Rh(hfac)(CO)2 adsorbed on Rh(211) precovered with 5.6 NH per nm², 1.78 nm² cell, hfac: hexafluoroacetylacetonate by rev-vdW-DF2 → longest C-C bond length in the adsorbate 1.54 Å, longest C-F bond length in the adsorbate 1.36 Å
Mo(CH2CHCH2)Cp(CO)2 adsorbed on Mo(321) precovered with 10.8 H per nm², surface cell area 1.67 nm² by rev-vdW-DF2 (remark: an adsorbate's ring lies on the surface, and has nearly left its metal) → longest C-C bond length in the adsorbate 1.48 Å, longest C-O bond length in the adsorbate 1.30 Å
Hf(cyclo[CCHCHCHCH])(NH)Cl adsorbed on Hf/N-terminated HfN(100) by rev-vdW-DF2 → longest C-C bond length in the adsorbate 1.46 Å, Hf-Cl bond length of the adsorbed species 2.51 Å, Hf-N bond length of the adsorbed species 1.99 Å